Simulation summary

- intermetallic NiPt2Zn in P4/mmm, (111) slab: DFT-r2SCAN r²SCAN ΔE_ads(H) -0.58 eV, r²SCAN ΔE_ads(S) -1.69 eV, r²SCAN adsorption energy difference ΔE_H* − ΔE_S* 1.10 eV
- intermetallic Sc2FeRu2Al in Cmcm, (111) slab: DFT-r2SCAN surface energy 2.1 J/m²
- Al10C3N6 in R3m: DFT-r2SCAN magnetic moment 0.0 μB/atom
- cadmium titanium tin oxide (Cd2TiSn2O8) in C2/m: DFT-r2SCAN magnetic moment 0.0 μB/atom
- thorium protactinium carbide (Th3PaC4) in R-3m, (01-15) slab: r2SCAN+rVV10 electron work function 2.2 eV
- cubic nickel diphosphide in Pa-3, (100) slab, no spin: DFT-r2SCAN electron work function 5.0 eV
- strontium telluride (Sr32Te31) in Pm-3m, no spin: r2SCAN+rVV10 V/N 37 Å^3/atom
- CoAl3 in Cmcm, no spin: DFT-r2SCAN G 86.4 GPa, Young's modulus 213 GPa